Simulation summary

Within r2SCAN on r2SCAN+rVV10 geometries, a surface W atom (bonded to 10 W, and to N and Si of the adsorbate; 0.1 Å above the adsorbate-free surface's top heavy atom) beside reacted SiH3(NiPr2) (split into C6H16NSi (on W) and H (on W)) on adsorbate-free W(110) (adsorbed at a surface density of 0.88 × 10¹⁴ per cm²) (remark: other products may be lower) is found to have a Bader atomic charge q(W) in the electronic ground state of 0.34 e and a W Bader charge (core-hole state, incl. hole charge) of -0.27 e.